Q: What does DFT (r2SCAN) give for Sc3P2Bi (P6_3/mmc) (uniaxially strained by -1.5% along [0001])?
A: The average volume per atom is 21.1 Å³ per atom.

Q: What does DFT (PBEsol) give for TiW5Ge2 (P-4m2) (at p = 12 GPa)?
A: The density of electronic states g(E) within roughly 0.2 eV on either side of the Fermi level is 0.411 states/eV per atom.

Q: What does hybrid DFT (HSE06) give for monoclinic ZrO2 (P21/c) (+1.5% shear strain between [010] and [100]) (remark: doubtful)?
A: The orientationally averaged effective hole mass (harmonic average) is 2.463 m_0.

Q: What does hybrid DFT (HSE06) give for TiGe3 (Cmcm) (on the lattice of ScGe3) (remark: doubtful: the k-mesh, or the interpolation on it, may be too coarse)?
A: The density of electronic states g(E) within roughly 0.2 eV on either side of the Fermi level is 0.395 states/eV per atom.

Task: estimate the HSE06@PBE result for KLaZrSnO6 (I-4).
Answer: calculated band gap 5.97 eV

Task: estimate the DFT (PBEsol) result for KNaPH (P3m1) (uniaxially strained by +3% along [11-20]).
Answer: orientationally averaged effective hole mass (harmonic average) 1.127 m_0, elastic strain energy 2.053 meV atom⁻¹ and uniaxial stress σ (positive in tension) 1.142 GPa

Task: estimate the DSH result for ordered In0.5Al0.5N (P3m1).
Answer: calculated band gap 2.41 eV
In the lab, In0.5Al0.5N (alloy, wurtzite, P63mc) shows an optical gap of 2.56 eV (film, sputtered on sapphire, degenerate n-type 10^20-10^21 cm-3, Burstein-Moss shifted).

Q: What does DFT (LDA) give for V (Im-3m) (+2.25% uniaxial strain along [111])?
A: The density of electronic states g(E) within roughly 0.2 eV on either side of the Fermi level is 1.721 states/eV per atom, the average Fermi velocity is 4.095 10⁵ m/s, the elastic strain energy is 0.912 meV atom⁻¹ and the uniaxial stress σ (positive in tension) is 1.361 GPa.

Q: What does optPBE-vdW give for Hf2CBi (P6_3/mmc)?
A: The density of electronic states g(E) within roughly 0.2 eV on either side of the Fermi level is 0.453 states/eV per atom.

Q: What does DFT (r2SCAN) give for ordered Al0.8Ga0.2Sb (I-4)?
A: The C13 is 40.04 GPa, the C33 is 86.02 GPa, the C44 is 41.40 GPa, the Poisson's ratio (Hill) is 0.253, the empirically estimated Vickers hardness is 4.949 GPa and the longitudinal wave velocity of the polycrystalline aggregate is 4.728 km/s.

Q: What does PET-OMat-S (machine-learned potential) give for Si2GeSn (P2/m) (+0.5% biaxial strain in the (010) plane)?
A: The average volume per atom is 24.9 Å³ per atom.

Q: What does HSE06+D3(BJ) give for NbMo3Se6Te2 (P3m1) (-0.8% biaxial strain in the (0001) plane)?
A: The calculated band gap is 0.00 eV.

Q: What does PET-OMat-S (machine-learned potential) give for BeZnSe2 (Cm) (uniaxially strained by -0.8% along [010])?
A: The average volume per atom is 20.2 Å³ per atom.

Task: estimate the LAK result for NaTi2O4 (Pnma).
Answer: density of electronic states g(E) within roughly 0.4 eV on either side of the Fermi level 0.289 states/eV per atom, spin polarization around the Fermi energy 82.27 % and largest on-site spin moment 0.473 μB

Task: estimate the DFT (PBEsol) result for Al7Sb5As2 (R3m).
Answer: orientationally averaged effective hole mass (harmonic average) 0.215 m_0

Q: What does DFT (r2SCAN) give for ordered Sn0.5Ge0.0625Si0.4375 (P-4) (remark: doubtful: the gap is so narrow that the bands may be inverted)?
A: The me* is 0.28 m_0.

Task: estimate the DFT (PBEsol) result for Pu2Au2In (P4/mbm) (remark: not the ground state; doubtful).
Answer: formation energy per atom -0.50 eV/atom

Task: estimate the PET-OMAD-S (machine-learned potential) result for SrCd3Au4 (P3m1).
Answer: bulk modulus B0 60 GPa

Q: What does DFT (PBEsol) give for Hf4ZrSnN8 (Amm2) (uniaxially strained by -2.4% along [010])?
A: The average volume per atom is 11.7 Å³ per atom.

Task: estimate the DFT (PBEsol) result for Sc4Ag2CuAl (R-3m).
Answer: lowest optical-branch frequency at the BZ center (negative for an imaginary mode) 62.52 cm⁻¹

Q: What does DFT (PBEsol) give for AlPS2Se2 (P1) (remark: without LO-TO splitting)?
A: The highest optical phonon frequency at Γ is 516 cm⁻¹.

Task: estimate the WC result for H8N2ClF (F-43m) (at p = 7.5 GPa).
Answer: average volume per atom 6.5 Å³ per atom

Q: What does hybrid DFT (HSE06) give for stannite Cu2CdSnS4 (I-42m)?
A: The calculated band gap is 1.05 eV.
In experiments on Cu2CdSnS4 (I-42m), the band gap is 1.4 eV (tetragonal).

Task: estimate the HSE06@PBE result for CsPbF3 (R3c).
Answer: calculated lowest direct bandgap 4.633 eV

Task: estimate the DFT (r2SCAN) result for Mg5PdIn2 (I4/mmm) (-1% equibiaxial strain in (001)).
Answer: elastic strain energy 1.033 meV atom⁻¹ and ⟨σ∥⟩ (tension positive) -0.881 GPa

Q: What does LAK give for Li2Ti7Nb6O30 (P3) (remark: doubtful)?
A: The me* is 2.02 m_0.

Task: estimate the DFT (r2SCAN) result for CrIr2Sn (Fm-3m).
Answer: density of electronic states g(E) within roughly 0.2 eV on either side of the Fermi level 0.611 states/eV per atom, average Fermi velocity 2.477 10⁵ m/s, spin polarization around the Fermi energy 94.08 % and largest on-site spin moment 3.222 μB

Q: What does PET-MAD-S 1.6 (machine-learned potential) give for Sc2HfZr3Al6 (P1)?
A: The average volume per atom is 19.1 Å³ per atom.

Task: estimate the PET-OMAD-S (machine-learned potential) result for In8AsP3Sb4 (C2).
Answer: average volume per atom 29.9 Å³ per atom

Q: What does OFR2 give for TaFe3 (Fm-3m)?
A: The formation energy per atom is -0.10 eV/atom.

Task: estimate the DFT (LDA) result for ScZnAlSn (Pmmm) (remark: without LO-TO splitting).
Answer: highest optical phonon frequency at Γ 310 cm⁻¹

Q: What does LDA+SOC give for USbBi (P4/nmm) (+3.6% biaxial strain in (001), no Poisson relaxation)?
A: The density of electronic states g(E) within roughly 0.4 eV on either side of the Fermi level is 1.837 states/eV per atom, the largest on-site spin moment is 1.556 μB and the largest absolute orbital contribution to an atom's magnetic moment is 3.027 μB.